First-principles data

1. CoVO₄ (space group Cmmm): DFT-LDA formation energy -2.1 eV/atom
2. SnCuO₂ (space group P4mm): r2SCAN+rVV10 (remark: doubtful: it includes the strain energy of another functional's geometry) formation energy -1.0 eV/atom